Computed values

HSE06 ΔSCF on r2SCAN+rVV10 geometries gives a surface F atom (bonded to Al, and to Al of the adsorbate; 0.4 Å above the adsorbate-free surface's top heavy atom) beside intact adsorbed AlMe3 on amorphous Al2O3 surface with F at an areal density of 7.2 atoms/nm² (surface coverage 0.90 nm⁻²) (remark: its lab check passed, but had no case like this; one small patch, and a learned potential made the glass; the surface is metastable, as it has a lower form; partly dissociated, with a bond stretched by over 18%; at best metastable, as a reacted form is lower; a bond of the surface opens) a F 1s BE (vs. E_vac of the adsorbate-free surface, one-point calibration to experiment) of 693.74 eV.

PBEsol ΔSCF on r2SCAN+rVV10 geometries gives a surface F atom (bonded to Hf of the adsorbate; 0.1 Å above the adsorbate-free surface's top heavy atom) beside reacted HfCl4 (split into Cl3FHf (with F from the slab, on F) and Cl (on Si)) on F–Si(111) (one Si–F bond per top-layer atom) (surface coverage 0.87 nm⁻²) (remark: its lab check passed, but had no case like this; an idealized termination; other products may be lower) a F 1s BE (vs. E_vac of the adsorbate-free surface, one-point calibration to experiment) of 691.10 eV.